ordered Mg<sub>0.25</sub>Hg<sub>0.25</sub>Zn<sub>0.5</sub>Se in I-42m, tetragonal by AMSET without the carriers' screening of phonons (r²SCAN's bands fitted to HSE06's, with spin-orbit coupling) -> POP share of the total electron scattering rate at 600 K (pure crystal) 97 %, n-type power factor anisotropy at 600 K (AMSET, best-axis peak over worst-axis value at the same doping) 1.1, peak n-type thermoelectric power factor S²σ at 600 K along the most favorable axis, from AMSET 3.4 μW/(cm K²), σ (AMSET, n<sub>e</sub> = 10¹⁹ cm⁻³, T = 600 K) 126 S/cm, μ<sub>n</sub> from AMSET at 600 K and 10¹⁹ electrons/cm³ 78 cm²/(V s)
monoclinic Cu<sub>2</sub>SiS<sub>3</sub> by AMSET without the carriers' screening of phonons (r²SCAN's bands fitted to HSE06's, with spin-orbit coupling) -> POP share of the total electron scattering rate at 600 K (pure crystal) 80 %, n-type power factor anisotropy at 600 K (AMSET, best-axis peak over worst-axis value at the same doping) 2.3, peak n-type thermoelectric power factor S²σ at 600 K along the most favorable axis, from AMSET 8.3 μW/(cm K²), σ (AMSET, n<sub>e</sub> = 10¹⁹ cm⁻³, T = 600 K) 76 S/cm, μ<sub>n</sub> from AMSET at 600 K and 10¹⁹ electrons/cm³ 47 cm²/(V s)
SrLa<sub>2</sub>Se<sub>4</sub> in I-42d, tetragonal by AMSET without the carriers' screening of phonons (r²SCAN's bands fitted to HSE06's, with spin-orbit coupling) -> POP share of the total electron scattering rate at 600 K (pure crystal) 99 %, n-type power factor anisotropy at 600 K (AMSET, best-axis peak over worst-axis value at the same doping) 1.3, peak n-type thermoelectric power factor S²σ at 600 K along the most favorable axis, from AMSET 12.9 μW/(cm K²), σ (AMSET, n<sub>e</sub> = 10¹⁹ cm⁻³, T = 600 K) 13 S/cm, μ<sub>n</sub> from AMSET at 600 K and 10¹⁹ electrons/cm³ 8 cm²/(V s)
Ca<sub>3</sub>(BO<sub>3</sub>)P in P6<sub>3</sub>/mmc, hexagonal by AMSET without the carriers' screening of phonons (r²SCAN's bands fitted to HSE06's, with spin-orbit coupling) -> POP share of the total electron scattering rate at 600 K (pure crystal) 99 %, n-type power factor anisotropy at 600 K (AMSET, best-axis peak over worst-axis value at the same doping) 2.7, peak n-type thermoelectric power factor S²σ at 600 K along the most favorable axis, from AMSET 7.3 μW/(cm K²), σ (AMSET, n<sub>e</sub> = 10¹⁹ cm⁻³, T = 600 K) 35 S/cm, μ<sub>n</sub> from AMSET at 600 K and 10¹⁹ electrons/cm³ 22 cm²/(V s)
ordered LiIn<sub>0.5</sub>Al<sub>0.5</sub>Se<sub>2</sub> in I-4, tetragonal by AMSET without the carriers' screening of phonons (r²SCAN's bands fitted to HSE06's, with spin-orbit coupling) -> POP share of the total electron scattering rate at 600 K (pure crystal) 97 %, n-type power factor anisotropy at 600 K (AMSET, best-axis peak over worst-axis value at the same doping) 1.5, peak n-type thermoelectric power factor S²σ at 600 K along the most favorable axis, from AMSET 3.1 μW/(cm K²), σ (AMSET, n<sub>e</sub> = 10¹⁹ cm⁻³, T = 600 K) 47 S/cm, μ<sub>n</sub> from AMSET at 600 K and 10¹⁹ electrons/cm³ 29 cm²/(V s)
Cu<sub>2</sub>CdSiSe<sub>3</sub>S in Cm, monoclinic by AMSET without the carriers' screening of phonons (r²SCAN's bands fitted to HSE06's, with spin-orbit coupling) -> POP share of the total electron scattering rate at 600 K (pure crystal) 94 %, n-type power factor anisotropy at 600 K (AMSET, best-axis peak over worst-axis value at the same doping) 1.1, peak n-type thermoelectric power factor S²σ at 600 K along the most favorable axis, from AMSET 5.7 μW/(cm K²), σ (AMSET, n<sub>e</sub> = 10¹⁹ cm⁻³, T = 600 K) 178 S/cm, μ<sub>n</sub> from AMSET at 600 K and 10¹⁹ electrons/cm³ 111 cm²/(V s)
CsLa<sub>2</sub>CuSe<sub>4</sub> in Cmcm, orthorhombic by AMSET without the carriers' screening of phonons (r²SCAN's bands fitted to HSE06's, with spin-orbit coupling) -> POP share of the total electron scattering rate at 600 K (pure crystal) 98 %, n-type power factor anisotropy at 600 K (AMSET, best-axis peak over worst-axis value at the same doping) 80.8, peak n-type thermoelectric power factor S²σ at 600 K along the most favorable axis, from AMSET 7.8 μW/(cm K²), σ (AMSET, n<sub>e</sub> = 10¹⁹ cm⁻³, T = 600 K) 11 S/cm, μ<sub>n</sub> from AMSET at 600 K and 10¹⁹ electrons/cm³ 7 cm²/(V s)
chalcopyrite MgSiAs<sub>2</sub> by AMSET without the carriers' screening of phonons (r²SCAN's bands fitted to HSE06's, with spin-orbit coupling) -> POP share of the total electron scattering rate at 600 K (pure crystal) 94 %, n-type power factor anisotropy at 600 K (AMSET, best-axis peak over worst-axis value at the same doping) 1.6, peak n-type thermoelectric power factor S²σ at 600 K along the most favorable axis, from AMSET 31.2 μW/(cm K²), σ (AMSET, n<sub>e</sub> = 10¹⁹ cm⁻³, T = 600 K) 123 S/cm, μ<sub>n</sub> from AMSET at 600 K and 10¹⁹ electrons/cm³ 77 cm²/(V s)
Cu<sub>2</sub>CdSiTe<sub>2</sub>S<sub>2</sub> in Fmm2, orthorhombic by AMSET without the carriers' screening of phonons (r²SCAN's bands fitted to HSE06's, with spin-orbit coupling) -> POP share of the total electron scattering rate at 600 K (pure crystal) 90 %, n-type power factor anisotropy at 600 K (AMSET, best-axis peak over worst-axis value at the same doping) 2.0, peak n-type thermoelectric power factor S²σ at 600 K along the most favorable axis, from AMSET 14.6 μW/(cm K²), σ (AMSET, n<sub>e</sub> = 10¹⁹ cm⁻³, T = 600 K) 107 S/cm, μ<sub>n</sub> from AMSET at 600 K and 10¹⁹ electrons/cm³ 67 cm²/(V s)
orthorhombic GeSe by AMSET without the carriers' screening of phonons (r²SCAN's bands fitted to HSE06's, with spin-orbit coupling) -> POP share of the total electron scattering rate at 600 K (pure crystal) 73 %, n-type power factor anisotropy at 600 K (AMSET, best-axis peak over worst-axis value at the same doping) 2.5, peak n-type thermoelectric power factor S²σ at 600 K along the most favorable axis, from AMSET 66.9 μW/(cm K²), σ (AMSET, n<sub>e</sub> = 10¹⁹ cm⁻³, T = 600 K) 77 S/cm, μ<sub>n</sub> from AMSET at 600 K and 10¹⁹ electrons/cm³ 48 cm²/(V s)
BiIrS in P213 by AMSET without the carriers' screening of phonons (r²SCAN's bands fitted to HSE06's, with spin-orbit coupling) -> POP share of the total electron scattering rate at 600 K (pure crystal) 87 %, n-type power factor anisotropy at 600 K (AMSET, best-axis peak over worst-axis value at the same doping) 1.0, peak n-type thermoelectric power factor S²σ at 600 K along the most favorable axis, from AMSET 76.9 μW/(cm K²), σ (AMSET, n<sub>e</sub> = 10¹⁹ cm⁻³, T = 600 K) 53 S/cm, μ<sub>n</sub> from AMSET at 600 K and 10¹⁹ electrons/cm³ 33 cm²/(V s)
ZnS in P6222 by AMSET without the carriers' screening of phonons (r²SCAN's bands fitted to HSE06's, with spin-orbit coupling) -> POP share of the total electron scattering rate at 600 K (pure crystal) 97 %, n-type power factor anisotropy at 600 K (AMSET, best-axis peak over worst-axis value at the same doping) 1.0, peak n-type thermoelectric power factor S²σ at 600 K along the most favorable axis, from AMSET 3.6 μW/(cm K²), σ (AMSET, n<sub>e</sub> = 10¹⁹ cm⁻³, T = 600 K) 101 S/cm, μ<sub>n</sub> from AMSET at 600 K and 10¹⁹ electrons/cm³ 63 cm²/(V s)